DFT (r2SCAN) predicts that Ni2AlZr2N5 in C2/m has a formation energy of -1.09 eV/atom.
DFT (r2SCAN) predicts that Be₂GeON₂ in P2₁ has a formation energy of -1.44 eV/atom.
DFT (r2SCAN) predicts that CaZn₃S₄ in Cmc2₁ (spin-restricted) has a formation energy of -1.32 eV/atom.
r2SCAN+rVV10 gives MgBeTe₂ in P6₃mc a formation energy of -0.60 eV/atom.
r2SCAN+U predicts that IrV₂O₅ in Pm has a formation energy of -1.97 eV/atom.
DFT (r2SCAN) predicts that YGaTiO₅ in Pbam has a formation energy of -3.16 eV/atom.
r2SCAN+rVV10 predicts that MoS in P63/m has a formation energy of -0.59 eV/atom.
DFT (r2SCAN) predicts that ZrNiPt in Pnma has a formation energy of -0.75 eV/atom.
DFT (r2SCAN) predicts that MnFeAl in I4mm has a formation energy of -0.14 eV/atom.
r2SCAN+U gives KSr₂Ti₂OsO₉ in P3̄m1 a formation energy of -2.82 eV/atom.
DFT (r2SCAN) gives Zn3InAlN4 in P63mc a formation energy of -0.30 eV/atom.
r2SCAN+rVV10 gives Zr2SnO5 in P21/c a formation energy of -3.19 eV/atom.
hybrid DFT (HSE06) predicts that Cu₃NiO₆ in R3 has a formation energy of -0.42 eV/atom.
DFT (r2SCAN) gives TiGe₂F₉ in P1̄ a formation energy of -2.87 eV/atom.
r2SCAN+rVV10 predicts that WS₄ in P2₁ has a formation energy of -0.52 eV/atom.
DFT (r2SCAN) predicts that Ni₇S₁₆ in R3̄ has a formation energy of -0.38 eV/atom.